Calculated properties

| compound | symmetry | case | theory | remark | result |
|---|---|---|---|---|---|
| Si (elemental silicon) | - | In$_{Si}$–Na$_{i}$, charge 0, atom: Si with 3 Si at 2.33 to 2.40 Å, 1 In at 2.61 Å and 1 Na at 2.81 Å, 2.6 Å from the defect | PBEsol ΔSCF on r2SCAN geometries | such values missed their lab check; one k-point can split like atoms by about 0.3 eV; the frozen core may make Si's shifts 10 to 20% too large | Si 2p binding energy shift with respect to the pristine bulk -0.39 eV |
| wurtzite-structure ZnO | - | stress-free, uniform polarization reversal through the layered hexagonal structure | r2SCAN+rVV10 | not checked against measurements | activation barrier for ferroelectric switching 107.6 meV per formula unit |
| 4H-carborundum | P6$_{3}$mc | Rh$_{C}$, 4H phase, carbon k position, q = +1, 1×10²⁶ defects/m³, no scattering by free electrons or holes | r2SCAN + T-matrix and Boltzmann transport | this method missed its lab check on dopants that give free carriers; the defect's scattering is probably a little low | mean phonon-defect scattering rate at 2 THz (force-constant perturbation only) 0.41 ns⁻¹; mean phonon-defect scattering rate at 3 THz (force-constant perturbation only) 33 ns⁻¹; mean phonon-defect scattering rate at 4 THz (force-constant perturbation only) 20 ns⁻¹; mean phonon-defect scattering rate at 6 THz (force-constant perturbation only) 30 ns⁻¹; mean phonon-defect scattering rate at 8 THz (force-constant perturbation only) 150 ns⁻¹; mean phonon-defect scattering rate at 12 THz (force-constant perturbation only) 130 ns⁻¹ |
| zinc- and germanium-codoped wurtzite GaN, with 16.7% and 16.7% of cation sites occupied, respectively | - | relaxed lattice parameters and positions (zero stress), one Ga$_{32}$Zn$_{8}$Ge$_{8}$N$_{48}$ SQS, no configurational averaging | r2SCAN | not checked against measurements | κ$_{⊥}$ (static, perpendicular to c, fixed strain) 10.23; static dielectric tensor component ε$_{33}$ at fixed strain 11.21 |
| decomposition of surface-bound CH$_{2}$CHC(CCH)CHC to surface-bound CHCHC(CCH)CHC and hydrogen adatom on Ru(10$\bar{1}$5) | - | - | harmonic transition-state theory on rev-vdW-DF2 | this method missed its lab check on barriers | lg(k$_{fwd}$/s⁻¹) at 200 °C 8.0; lg(k$_{fwd}$/s⁻¹) at 300 °C 8.9; lg(k$_{fwd}$/s⁻¹) at 400 °C 9.5; base-10 logarithm of the per-site reverse rate constant in s⁻¹ at 300 °C and unit coverages 7.5 |
| AlN(0001) with NH$_{2}$ and NH$_{3}$ coadsorbed in a 3:1 ratio and occupying all top-layer Al sites | - | band of the umbrella of NH3 bonded to Al (3 modes per cell), supercell cross-section 1.0 nm² | rev-vdW-DF2 | not checked against measurements; the slab has an unscreened polarization field | integrated IR absorption intensity per cell, polarised along the surface normal 89 km/mol |
| gas-phase dissociative ionization e⁻ + Mo(C4H6)(CO)2 → Mo(CO)2⁺ + 1,3-C4H6 + 2 e⁻ | - | ligand: butadiene | r2SCAN-D4//ωB97X-D3(BJ) | not checked against measurements | thermochemical threshold at 0 K 10.33 eV |
| C (carbon) | Fd$\bar{3}$m | Mo$_{C}$, M$_{tot}$ = 0 μ_B at q = +2, M$_{tot}$ = 1 μ_B at q = +1 | HISS | the carrier changes its orbital on the way; such barriers missed their lab check, and real ones can be far lower | classical thermal barrier for hole capture from the 1D configuration-coordinate model, starting charge state +1 0.29 eV; E$_{b}$ (Marcus), hole capture, q = +1 0.12 eV |
| gaseous CoMe(CO)3 | - | name: tricarbonyl(methyl)cobalt | ωB97M-V without VV10//ωB97X-D3(BJ) | not checked against measurements; a ground state's spin is unsure | mean static electronic polarisability 13.3 Å3 |
| H substituting for O at the 180° domain wall on (010) in ferroelectric orthorhombic (Pca2_1) HfO$_{2}$ | - | wall without tetragonal-mode reversal or polar-layer shift, moving with O kept inside its metal tetrahedron, one q = +1 defect per 53 Å² of wall, located at (0.25, 0.25, 0.25) in the non-polar parent cell, 4-fold O site | r2SCAN on r2SCAN+rVV10 geometries | not checked against measurements; uncorrected for its images' field, which can attract the wall | energy barrier for the domain wall to step through the defect in the easier direction 0.074 eV; domain-wall step barrier through the defect, harder direction 0.440 eV; overall activation energy for the domain wall to cross the defect, easier direction 0.743 eV; overall energy barrier for the domain wall to pass the defect, harder direction 0.743 eV |
| second intermediate in the aqueous cleavage of the Si-O bond of Si(OH)2F-OH by H3PO4 | - | 3 further explicit waters, etchant at 1 mol/L, associative path; at this point: adduct | ωB97M-V/SMD//B3LYP-D4 | - | WBI(Si–O_leaving) 0.39; IAO-derived charge of the silicon center 1.94 e; partial charge on the leaving oxygen from intrinsic atomic orbital analysis -0.72 e |
| polar orthorhombic (Pca21) Hf$_{0.5}$Zr$_{0.5}$O$_{2}$ with In on 18.8% of the cation sites and compensating vacancies on 4.69% of the O sites | - | cell and ions relaxed to zero stress, single Hf$_{13}$Zr$_{13}$In$_{6}$O$_{61}$ SQS cell, single-domain state, 1 along the long axis, 3 along P measured from the fluorite phase | r2SCAN | not checked against measurements; the polar phase is strongly distorted; a more distorted form of the stress-free polar phase is lower | stiffness matrix element C11 339 GPa; stiffness matrix element C22 384 GPa; stiffness matrix element C33 368 GPa; stiffness matrix element C23 129 GPa; stiffness matrix element C13 102 GPa; stiffness matrix element C12 132 GPa |
| missing O atom near the interface of amorphous HfO$_{2}$ with amorphous InGa$_{3}$Zn$_{2}$O$_{8}$ | - | 1.7 Å from interface 2 in a-InGa$_{3}$Zn$_{2}$O$_{8}$, coordinated by 2 Ga, 1 In and 1 Zn | HISS | one site in one model; the glass itself may hold the carrier; a nearby site is lower; a lower state of another sort isn't counted; includes a wider rearrangement of the stack; not converged with the cell's size; a lower structure may be missing; the same calculation in HSE06 missed its lab check | Fermi level above the amorphous InGa$_{3}$Zn$_{2}$O$_{8}$ VBM at which charge states +2 and 0 have equal formation energy 3.59 eV |
| two-atom system of uncharged Br and La in free space | - | lowest state found, a positive value means La is the positive end of the dipole | scalar-relativistic r2SCAN | - | μ at 1.3 Å separation 2.61 D; μ at 1.4 Å separation -0.58 D; μ at 1.5 Å separation -1.75 D; μ at 1.6 Å separation -0.82 D; μ at 1.8 Å separation 0.68 D; μ at 2 Å separation 1.56 D |
| In_3 on low-temperature (α) cristobalite SiO$_{2}$(101), 4.9 F·nm⁻² | - | before reaction with the surface | rev-vdW-DF2 | the same calculation in r2SCAN+rVV10 missed its lab check; rests on an intact structure that is metastable against reacting with the surface; the flat form isn't level | energy of the heaped or upright form less the flat-lying form 0.00 eV |
| Hf$_{0.5}$Zr$_{0.5}$O$_{2}$ (polar orthorhombic, No. 29) doped with Al on 3.12% of cation sites and F on 1.56% of anion sites | - | zero pressure, single Zr$_{16}$Hf$_{15}$AlO$_{63}$F SQS realization, uniform (no nucleation or domain walls) switching through the tetragonal phase | LDA | the same calculation in r2SCAN+rVV10 missed its lab check; real films switch at far lower fields | forward-switching intrinsic E$_{c}$, from the steepest gradient of the energy–polarization path 13.5 MV/cm; theoretical intrinsic coercivity from the steepest slope of the polarization-reversal path, backward 14.9 MV/cm |